Formula  Space group  Theory  Frequency of the highest phonon mode [cm⁻¹]  Mean vibrational frequency [cm⁻¹]  Debye temperature from the mean phonon frequency [K]  Width of the largest phonon bandgap [cm⁻¹]  Vibrational zero-point energy [meV atom⁻¹]  c_v at 298 K [J/(g K)]
Rb2ZnH4  Pnma  r2SCAN  1560  536  1029  674  99.7  0.467